formula, space group, theory, field gradient Vzz (Sr) [×10²¹ V/m²], field gradient's asymmetry (Sr), quadrupole coupling size (Sr) [MHz], highest NQR line (Sr) [MHz], field gradient Vzz (Mg) [×10²¹ V/m²], field gradient's asymmetry (Mg)
Cr1 Mg1 N4 Sr2, Pmmn, r²SCAN, 10.1, 0.54, 74.8, 12.2, -1.18, 0.17